First-principles data

At the scalar-relativistic Hartree-Fock level, the Cd–Tl pair (neutral atoms, isolated) (lowest electronic state found, classical scattering by the repulsive part of the potential, by centre-of-mass energy) (remark: not checked against measurements) shows a momentum transfer cross-section σ_mt at a collision energy of 100 eV of 5.91 Å², a momentum transfer cross-section σ_mt at a collision energy of 300 eV of 3.88 Å², a momentum transfer cross-section σ_mt at a collision energy of 1000 eV of 2.22 Å² and a momentum transfer cross-section σ_mt at a collision energy of 3000 eV of 1.24 Å².

According to r²SCAN+rVV10, propane adsorbed on α-cristobalite SiO2(101) with 4.9 single silanols per nm² (coverage 0.61 per nm², intact) has a substrate deformation energy E_def,sub of 0.02 eV, an adsorbate preparation energy of 0.00 eV, an interaction energy between the deformed adsorbate and the deformed surface of -0.33 eV and a nonlocal dispersion contribution to the adsorption energy of -0.20 eV.

According to r²SCAN+rVV10, initially bare RuAl(110), after adsorbing 16.0 F per nm² (1.00 nm² cell) (remark: a rebuilt layer, which a real surface needn't reach; from a provisional projection; r2SCAN+rVV10's magnetism here may be an artefact) has an average Ru-Al back-bond ICOHP before surface modification (bonds that stay intact, surface Ru that receives 1 added F) of -1.68 eV and an avg. ICOHP (Ru–Al back bonds, intact), after modification, surface Ru bound to 1 added F of -1.27 eV.

At the BEEF-vdW on rev-vdW-DF2 geometries level, an ordered monolayer of the carboxylic acid C13H10O2 (R-COOH → RCOO* + H*, R = biphenyl-4-yl, H* on a surface anion) on adsorbate-free α-Al₂O₃(0001) (remark: not checked against measurements; a small difference, which magnifies errors) shows a reaction energy per additional molecule as coverage goes from 2.56 to 3.41 nm⁻² (negative if favourable) of -3.5 eV and a reaction energy per additional molecule as coverage goes from 3.41 to 5.11 nm⁻² (negative if favourable) of -1.2 eV.

According to optB88-vdW//rev-vdW-DF2, the reaction SiH3SiH* → SiH3* + SiH* on Si-terminated IrSi(011) (axes b < a < c) (remark: the same calculation in rev-vdW-DF2 missed its lab check) has an activation energy (E_a) relative to the adsorbed reactant state of 0.75 eV.

At the r²SCAN+rVV10//rev-vdW-DF2 level, Ti(HCl)(NH₂) on the mixed nitrogen/titanium-terminated TiN (100) surface (remark: the same calculation in rev-vdW-DF2 missed its lab check; some starts fell apart, so it may be short-lived) shows a formation energy referenced to solid Ti and gas-phase HCl, NH₃ and H₂ of -0.39 eV.

At the RPBE on rescaled r²SCAN geometries level, an added oxygen atom in amorphous Ir₄₅Ta₅₅ (mean over cells, without zero-point energy) (remark: not checked against measurements; for H in metallic glasses such barriers are mostly above the measured ones; a learned potential made the glass) shows an activation energy for permeation per atom relative to triplet O₂ gas of -1.01 eV.

At the ωB97M-V/SMD//B3LYP-D4 level, the aqueous cleavage of the Si-N bond of Si(NH2)2F-NHSiH3 (a cluster model of silicon nitride) by OH⁻ (1 further explicit water, etchant at 1 mol/L, associative path) (remark: this method missed its lab check; in ωB97M-V/SMD it lies below a neighboring minimum, so is no barrier from that side; with so few waters the separated reactants lie too high, so the etchant seems too reactive) shows a Gibbs free energy of the second transition state (H transfer) relative to the separated reactants at 25 °C of 16.6 kJ mol⁻¹ and a Gibbs energy ΔG at 25 °C of transition state 3 (silicon–nitrogen bond cleavage accompanied by hydrogen transfer) referenced to infinitely separated reactants of 15.2 kJ mol⁻¹.

At the LDA level, perovskite BaTiO3 ((110) film at -2% biaxial strain, space group Amm2, pseudocubic axes a ≤ b) (remark: the same calculation in PBEsol on the r2SCAN+rVV10 structure missed its lab check) shows an electronic dielectric constant along a of 6.29, an ε^∞_bb of 6.29 and a high-frequency dielectric constant along c of 6.60.

According to r²SCAN-D4//ωB97X-D3(BJ), the gas-phase ion-pair formation e⁻ + HfMe(OMe) → Hf(OMe)⁺ + CH3⁻ + e⁻ (remark: not checked against measurements) has a minimum energy thermochemically required for the reaction at 0 K of 8.87 eV.

According to r2SCAN, an In atom (with a share of the trapped electrons; neighbours O at 2.06, 2.17, 2.30 and 2.39 Å; nearest metal In at 2.92 Å; 1.68 Å from the defect) at an O vacancy (charge 0; the missing O was bonded to 3 In and 1 Zn; nearest metals In at 1.7 Å, In at 1.8 Å, In at 2.7 Å, Zn at 2.7 Å and In at 3.6 Å) in amorphous In-Ga-Zn oxide (In:Ga:Zn = 5:1:3) (remark: not checked against measurements; a learned potential made the glass; with the core hole its sign may differ) has an initial-state ΔBE(In 1s) vs. the In mean in the defect-free film of 0.54 eV and an initial-state In 1s core-level binding energy shift relative to the same atom in the defect-free structure of 0.29 eV.

According to PBE0-D3(BJ)//ωB97X-D3(BJ), the gas-phase dissociative ionization e⁻ + ZnEt(nBu) → ZnEt⁺ + nBu + 2 e⁻ (remark: not checked against measurements) has a minimum energy thermochemically required for the reaction at 0 K of 9.71 eV.

According to LAK + Landauer transport, the Σ5 (310)[001] symmetric tilt grain boundary in rock-salt ZrN (remark: the same calculation in r2SCAN missed its lab check on pure metals' clean boundaries) has a RA product of 1.32 fΩ m², an average electron reflection coefficient of 58.9 % and a Landauer conductance per unit area of 0.4469 ×10¹⁵ S/m².

According to r2SCAN, cubic iridium (Fm3̄m, #225) (in tension along [211], other stresses relaxed) has a minimum eigenvalue of the acoustic tensor at 5% tensile strain of 141.8 GPa.

According to ωB97M-V/SMD//B3LYP-D4, aqueous-phase Si–O bond scission in the SiO₂ cluster model Si(OH)₂F-OSiH₃ by HF in the presence of H₃PO₄ (3 further explicit waters, etchant at 1 mol/L, its parts already together, associative path) (remark: this method missed its lab check; the change with temperature is unreliable) has a Gibbs free energy of activation ΔG‡ at 80 °C for the greatest climb from the reactants or any previously reached minimum of 57.7 kJ mol⁻¹, a log10(k_Eyring/s⁻¹) per bond at 80 °C with 1 mol/L pre-associated etchant of 4.3, a Gibbs free energy of activation ΔG‡ at 160 °C for the greatest climb from the reactants or any previously reached minimum of 74.9 kJ mol⁻¹ and a log10(k_Eyring/s⁻¹) per bond at 160 °C with 1 mol/L pre-associated etchant of 3.9.

According to HSE06 (partly with r²SCAN force constants) + T-matrix and Boltzmann transport, a Se substitutional in diamond (carbon) (neutral, 1e20 defects/cm³) (remark: the same calculation in r2SCAN missed its lab check; from a small supercell, whose images affect the defect strongly; rough, as an atom is too loosely held to be harmonic; rough, as it relaxed to another structure than r2SCAN's; that move may be an artifact of one k-point; rough, as its distortion may be an artifact of one k-point) has an average inverse phonon lifetime due to defects at 4 THz of 19 ns⁻¹, an average inverse phonon lifetime due to defects at 6 THz of 94 ns⁻¹, an average inverse phonon lifetime due to defects at 8 THz of 320 ns⁻¹, an average inverse phonon lifetime due to defects at 12 THz of 200 ns⁻¹, an average inverse phonon lifetime due to defects at 16 THz of 180 ns⁻¹ and an average inverse phonon lifetime due to defects at 24 THz of 170 ns⁻¹.